Calculated properties

1. amorphous multicomponent oxide with In, Ga and Zn cations in a mole ratio of 2:3:1, O atom (bonded to 1 In and 2 Ga; to 2 In and 2 Ga without the defect; 3.14 Å from the defect) at an O vacancy holding one H (charge +1; as H on metal; the missing O was bonded to 3 In; nearest metals In at 2.0 Å, In at 2.1 Å, In at 2.4 Å, Ga at 3.1 Å and Zn at 3.3 Å): DFT-r2SCAN (remark: such values missed their lab check; a learned potential made the glass) electric quadrupole coupling constant C_Q of the O-17 nucleus 4.90 MHz, EFG asymmetry parameter η 0.47
2. V_O defect in amorphous In2O3, average over samples: HISS + transition-state theory with r²SCAN prefactors (remark: a learned potential made the glass; not checked against measurements; some of HISS's saddles weren't converged) log10 D (cm²/s) at 100 °C, EF at the CBM, with trapping in charge state 0 -19.5, log10 D (cm²/s) at 200 °C, EF at the CBM, with trapping in charge state 0 -15.5, log10 D (cm²/s) at 300 °C, EF at the CBM, with trapping in charge state 0 -13.0, log10 D (cm²/s) at 400 °C, EF at the CBM, with trapping in charge state 0 -11.1
3. hexagonal La2O3, O-site vacancy next to a H interstitial, charge -3, spin 1, on the O site with 4 La at a mean 2.39 Å, about C3v symmetry, nucleus: La with 7 O at 2.34 to 2.76 Å, 4.02 Å from the atom with the most spin, mean of 6 alike: DFT-HSE06 (remark: not fully relaxed) local spin population from Voronoi analysis 0.003 electrons, integrated d spin density inside the atomic PAW sphere 0.002 electrons, f-electron spin density integrated over the atomic PAW sphere 0.001 electrons
4. clean (111) surface of Cu2O, C atom (in C4H10Ga; bonded to 2 H, C and Ga; one of 2 alike) of reacted GaEt3 (split into C4H10Ga (on O) and C2H5CuO (with CuO from the slab, with no bond to the surface)), adsorption density 0.81 nm⁻²: PBEsol ΔSCF on r²SCAN+rVV10 geometries (remark: not checked against measurements; another termination may be more stable; the surface is metastable, as it has a lower form; includes a rearrangement of the slab; other products may be lower) core-level C 1s binding-energy shift relative to C bonded to 2 H, C and Ga in gaseous GaEt3 -0.71 eV
5. beta-Ga2O3, Zr substituting for Ga next to a H interstitial, lowest formation energy configuration for each q: DFT-HSE06 (remark: the pair may not be bound; not checked against measurements) ε(2+/0) − Ev 3.80 eV, pressure coefficient of ε(+2/0) − EV 2 meV/GPa, rate of change with pressure of EC − ET for the (+2/0) level 44 meV/GPa
6. C (space group Fd-3m, No. 227), substitutional Hg atom, charge -1, spin 1/2, about C3v symmetry, nucleus: C with 3 C at 1.48 to 1.51 Å and 1 Hg at 1.92 Å, 3.12 Å from the atom with the most spin, mean of 3 alike: r²SCAN on HSE06 geometries (remark: in a test radical the isotropic part was over 25% off the all-electron value) isotropic ¹³C hyperfine coupling constant 4.81 MHz, anisotropic ¹³C HFC A_aniso (A∥ = A_iso + 2A_aniso) 6.30 MHz
7. 6-atom In cluster on bare distorted cubic TaN(100), unreacted with the surface: RPBE (remark: the same calculation in r2SCAN+rVV10 missed its lab check; a soft, vacancy-free slab, unlike the real crystal) energy change on going from the flat-lying to the heaped or upright form 0.41 eV
8. vacant O site near the interface between SiO2 and relaxed Si0.5Ge0.5(001), 2-coordinated site (all Si) in amorphous SiO2, 3.1 Å away from interface 1: HISS (remark: one site in one model; not converged with the cell's size; the same calculation in HSE06 missed its lab check) U_eff (q = +1) -1.99 eV
9. diffusion of the pair of substitutional O and a vacancy on N sites along the Σ5 (210)[001] symmetric tilt grain boundary in rock-salt TiN: DFT-r2SCAN (remark: not checked against measurements) energy barrier to migration along [001] 2.42 eV, energy barrier to migration along [1-20] 2.89 eV, minimum migration barrier over directions, relative to the bulk value -0.99 eV, migration barrier in the easiest direction minus the bulk's, plus the segregation energy -1.30 eV
10. gas-phase dissociative electron attachment e⁻ + Co(MeCp)(chd) → Co(MeCp)⁻ + chd, chd: 1,3-cyclohexadiene: r²SCAN-D4//ωB97X-D3(BJ) (remark: not checked against measurements) 0 K thermochemical threshold energy 2.36 eV
11. atomic layer deposition (thermal) of copper on Cu(111) from Cu(hfac)2 and then N2H4, doses: 10 Pa for 2 s then 100 Pa for 10 s, with 5 s purges, hfac: hexafluoroacetylacetonate: a mean-field microkinetic model on optB88-vdW//rev-vdW-DF2 (worse than guessing on published processes) (remark: this model missed its lab check; the precursor already loosens a ligand as it lands; the model has no sink for the precursor's carbon, so any that stays limits growth; self-limited growth, with solid C favoured; not yet steady) net areal density of Cu atoms added per cycle at 200 °C 0.18 atoms/nm²
12. reaction Ru(EtCp)(dmpd)* + H* → Ru(dmpd)* + EtCpH* on Ru(10-11), EtCpH: 1-ethylcyclopentadiene, dmpd: 2,4-dimethylpentadienyl: rev-vdW-DF2 (remark: this method missed its lab check; the path may rise further; only an estimate, as no saddle converged) ETS − EIS, with the reactants adsorbed separately as the initial state 1.35 eV
13. O vacancy near the interface of orthorhombic HfO2(100) on amorphous SiO2, 3.0 Å into the orthorhombic HfO2 from interface 1, total charge 0, reaction: among the atoms of the O vacancy + H2, a step that breaks Hf-H and forms Hf-H and Hf-H: HISS (remark: one path at one site in one model; a more direct path may be much lower; a doubtful saddle; no saddle lies above both ends; not checked against measurements) reverse reaction barrier 0.67 eV
14. Si dangling bond with back-bonds to two Si and one Ge near the interface between the HfO2/SiO2 bilayer and Si0.75Ge0.25(001) pseudomorphic to Si, 0.4 Å into the Si0.75Ge0.25 from interface 1, the upper (001) face of Si0.75Ge0.25 against SiO2, total charge 0, reaction: Si• + H2 → Si-H + H: HISS (remark: one path at one site in one model; the same calculation in HSE06 missed its lab check) reaction energy referenced to isolated reactants, with the products fully separated 1.00 eV
15. TS2 of Si-N scission by H3PO4(aq) (silicon nitride modeled as the cluster Si(NH2)2(OH)-NHSiH3), 4 further explicit waters, etchant at 1 mol/L, associative path; at this point: 3 H transfers: B3LYP-D4/C-PCM Si–N distance to the leaving group 1.729 Å, imaginary frequency (absolute value) 649 cm⁻¹
16. bilayer of GaSe-type Ga2SSe (S-Ga-Ga-Se from the bottom) on SnS2 sliding from AbC AbbA to AbC BccB stacking, stacking listed bottom to top, anions in uppercase, layers strained to a common in-plane lattice constant: DFT (LDA) (remark: not checked against measurements; the LDA lacks long-range dispersion) interlayer binding energy (in AbC AbbA stacking) 9.75 meV/Å²
17. the reaction Ir(C2H4)2(Cp)* → Ir(C2H4)(Cp)* + C2H4* on Ir(211) precovered with 7.7 O per nm², 1.82 nm² cell: rev-vdW-DF2 (remark: this method missed its lab check on clean surfaces' barriers) intrinsic activation energy of the surface step, from the adsorbed reactant 0.89 eV, transition-state level on the energy profile, with the gas-phase reactant as zero -1.07 eV
18. WC (space group P-6m2, No. 187), freestanding NW (wire axis ∥ [0001], D = 0.43 nm), 4 atoms per unit cell, composition W2C2: DFT-r2SCAN (remark: partly reconstructed from the ideal cut; a lower magnetic state may have been missed; magnetic here, unlike the bulk, perhaps spuriously; another spin state competes) max. site magnetic moment 1.61 μB, minimum local magnetic moment (negative if antiparallel to the largest) -0.91 μB, summed site magnetic moments Σm_i per 4-atom cell 1.05 μB
19. InGaZnO4 (space group P2/m, No. 10), Hf substituting for In next to an O interstitial, with an ordered cation distribution, In sublattice site surrounded by 6 O at 2.19 Å on average, net spin moment 1 μB when the charge is +2 and 0 μB when it is +1: DFT-HSE06 (remark: such energies were too low in their lab check) vertical luminescence energy for conduction-band electron capture, initial defect charge +2 0.97 eV, vertical excitation energy from the VBM to the defect level, initial charge state +2 2.05 eV
20. substitutional gallium (Ga_Si) near the interface in an amorphous SiO2-on-InGaZnO4 stack, both layers amorphous, 4-coordinated site (all O) in amorphous SiO2, 1.9 Å away from interface 1: HISS (remark: one site in one model; the same calculation in HSE06 missed its lab check) (0/-1) charge transition level above the VBM of amorphous InGaZnO4 2.16 eV
21. α-cristobalite SiO2(101) with 4.9 single Si-OH groups per nm², reaction O-Fe(iPr-amd)* + H2 → O-FeH* + HiPr-amd (co-reactant's ligand exchange; following O-H* + Fe(iPr-amd)2 → O-Fe(iPr-amd)* + HiPr-amd; the grafted Fe is bonded to one O and one OH of the surface; iPr-amd = N,N'-diisopropylacetamidinato), lateral cell area of 1.63 nm²: HSE06-D3(BJ)//r²SCAN+rVV10 (remark: not checked against measurements) binding energy before reaction (negative if bound) -0.10 eV, ΔE_rxn from the separated reactants to the separated products 1.37 eV, pre-desorption reaction energy, from separated reactants to adsorbed products -0.31 eV, ΔE_des of the gaseous product 1.68 eV
22. fourth intermediate in the aqueous cleavage of the Si-N bond of Si(NHSiH3)F2-NHSiH3 (a cluster model of silicon nitride) by two HF, 3 further explicit waters, etchant at 1 mol/L, its parts already together, associative path; at this point: adduct: B3LYP-D4/C-PCM Si–N distance to the leaving group 1.937 Å, silicon–oxygen distance in the new bond 1.829 Å, angle subtended at the central atom by the added group and the leaving group 88 degrees
23. AlN (P63mc) with S on 2.78% of the N sites (1.3×10²¹ cm⁻³), periodic array of neutral dopants, at the undoped r2SCAN lattice, site symmetry m, no spin-orbit coupling: DFT-r2SCAN (remark: not checked against measurements; one dopant per cell can't show mixed charge states) number of mobile carriers per dopant in the bands of the host 0.00
24. 2H-MoS2 (space group P63/mmc), Cl on S's site next to interstitial H, 2H polytype, at the measured lattice, charge -1, Cs symmetry, local vibrational mode: the 2nd highest of 4: RPBE harmonic wavenumber for a supercell of 72 lattice sites with single-k-point sampling 1192 cm⁻¹
25. CoAl(001)/KNbO3(001)/CoAl(001) capacitor (P4mm film, Co-terminated electrodes) under short-circuit boundary conditions, 16 cation planes thick, ending in NbO2 below and KO above, CsCl-type CoAl strained to fit the film, abrupt single-domain model, polarized toward the top interface, reached by spontaneous reversal from the opposite polarity: HSE06 band edges on the r²SCAN+rVV10 line-up (remark: this method missed its lab check; sensitive to the k-mesh; carriers spilled into the film in r2SCAN+rVV10, so barriers and fields reflect a pinned band edge, not the interface) conduction-band offset from the electrode Fermi level (P away from the interface) 0.62 eV, φBn at the interface where P points from the film into the electrode 0.07 eV, p-type SBH (polarization away from the interface) 2.28 eV, Φp (P pointing toward the interface) 2.84 eV
26. Al,F-codoped t-Hf0.5Zr0.5O2 (P42/nmc) with 6.25% Al on the cation sublattice and 3.12% F on the anion sublattice, zero stress, one Hf15Zr15Al2O62F2 special quasirandom structure (SQS): DFT-r2SCAN (remark: the same calculation in r2SCAN+rVV10 missed its lab check; the tetragonal cell has distorted in this method) E − E_Pca2_1 20.2 meV per formula unit
27. AlN, Mg substituting for Al next to Si substituting for Al, charge 0, atom: Mg with 4 N at 2.01 to 2.07 Å, part of the defect: PBEsol ΔSCF on r²SCAN geometries (remark: such values missed their lab check, which had only other elements; the frozen core may make Mg's shifts 10 to 20% too large) Mg 2p BE shift referenced to the magnesium-on-aluminum defect with charge -1 0.63 eV
28. GaN, Mn substituting for Ga next to a F interstitial, charge -1, spin 2, about Cs symmetry, nucleus: Ga with 4 N at 1.89 to 1.96 Å, 3.23 Å from the atom with the most spin, mean of 2 alike: r²SCAN on HSE06 geometries ⁶⁹Ga quadrupole coupling constant -10.9 MHz, local spin population from Voronoi analysis 0.007 electrons
29. the aqueous cleavage of the Ti-O bond of Ti(OH)3-OTi(OH)3 (a cluster model of TiO2) by HF2⁻, 6 further explicit waters, etchant at 1 mol/L, a path on which the metal first binds the new group: LC-ωPBE-D3(BJ)/SMD//B3LYP-D4 (remark: this method missed its lab check; a lower path may exist; the metal has fewer neighbors than in many solids, so may react far more easily than its film; the metal may hold too few waters; ωB97M-V's barriers on metals are below measured ones; forms with a further bridge, which can be much lower, were left out) ΔG‡ at 25 °C (maximum rise in G from the reactants or any prior minimum) 29.0 kJ/mol, base-10 logarithm of the per-bond Eyring rate in s⁻¹ at 25 °C and an etchant concentration of 1 mol L⁻¹ 7.7
30. amorphous indium zinc oxide with an atomic In:Zn ratio of 5:1, O atom (bonded to 2 In and 2 Zn at 1.94 to 2.24 Å), melt-quench model no. 7, without defects: LAK on r²SCAN geometries (remark: such values missed their lab check; a learned potential made the glass) electric quadrupole coupling constant C_Q of the O-17 nucleus -1.72 MHz
31. N on O's site near the interface of SiO2 on the polar faces of Al0.25Ga0.75N, 5.5 Å into the amorphous SiO2 from interface 2, the N face, (000-1), of Al0.25Ga0.75N against SiO2, at a site bonded to 2 Si: DFT-r2SCAN (remark: one site in one model; shallow levels aren't counted; its depth differs with its charge) thermodynamically stable charge state for EF at the Al0.25Ga0.75N valence band maximum 2 e, q(EF = E_CBM), Al0.25Ga0.75N -1 e
32. clean Ni(111), N atom (in H3N2; bonded to H and N, and to 2 Ni of the surface) of the adsorbed product of the step N2H4 → NHNH2* + H* (N2H4 dissociates at a bond to H), adsorption density 1.20 nm⁻²: PBEsol ΔSCF on r²SCAN+rVV10 geometries (remark: the product may have lower forms) N 1s core-level binding energy relative to EF (calibrated against one experimental peak) 399.08 eV